* Ca3InP3 (Pnma, No. 62), hydrogen interstitial, in the growth that favours it most: r2SCAN with HSE06 band edges formation energy (E_F = E_g/2) 1.06 eV